Crystal, Symmetry, System, Functional, Remark, Result
NiSiP2, P-4m2, -, r²SCAN, -, DOS within ~0.4 eV of EF 0.400 states/eV per atom
Sr₂Rh₄Sn₃Bi, "P4̄m2, #115", "neutral V_{Sn} defect (5-fold site), 30-atom supercell", HSE06, -, DOS within ~0.4 eV of EF 0.406 states/eV per atom
V₃Cr₅, "Cmmm, #65", "neutral vanadium-on-Cr antisite defect (site 3 of 3), V-rich environment, 32 atoms per supercell", SevenNet-0 (machine-learned potential), -, formation energy E_f -0.1 eV
AgTlSnF₆, "P312, #149", "neutral Liᵢ defect, 27-atom supercell", HSE06, "doubtful: a hybrid seldom loses a moment, so this one has probably kept a false state from its start", theoretical widest DOS gap near the Fermi level EF 3.804 eV; theoretical HOMO-LUMO gap 0.000 eV; total spin magnetic moment of the cell 0.000 μB; largest on-site spin moment 0.000 μB
InAl2Sb3, C2, "(100) surface, 20.0 Å film", HSE06, -, valence band maximum below the vacuum level 5.1 eV
MgCd3Ti4N8, P1, -, HSE06, -, theoretical band-gap energy 3.3 eV
LuPdAu₃, "Cm, #8", -, HISS, doubtful: it includes the strain energy of another functional's geometry, ΔE_mix vs. I4/m LuPd₄ and I4/m LuAu₄ -35.31 meV per atom
Au₄Cu₄Ge, "I4/mmm, #139", "Cd_{Au} defect, on 1 of 12 sublattice sites", r2SCAN+rVV10+SOC, doubtful: it includes the strain energy of another functional's geometry, substitution energy E_sub 0.0 eV
Ca6Sn2O, Fm-3m, -, SevenNet-l3i5+D3(BJ) (machine-learned potential), -, V/N 26 Å³ per atom
La₃CrAl₃Ge₂, "P31m, #157", "neutral Cr_{Al} defect, 27-atom supercell", r²SCAN, -, DOS within ~0.4 eV of EF 0.345 states/eV per atom; spin polarisation of the electronic states near the Fermi level -12.71 %; total spin magnetic moment of the cell 13.43 μB; largest on-site spin moment 3.916 μB
Zr3VIn2C2, P3m1, "P substituting for C (next to 3 V and 3 Zr), 1 in 8", PBEsol, -, DOS within ~0.4 eV of EF 0.487 states/eV per atom; spin polarisation of the electronic states near the Fermi level -0.92 %; total spin magnetic moment of the cell 1.167 μB; largest on-site spin moment 0.518 μB
(0001)-oriented Rh₇Pt₂ surface, "P3̄1m, #162", 6.6 Å slab, mBEEF, -, DOS within ~0.2 eV of EF 1.704 states/eV per atom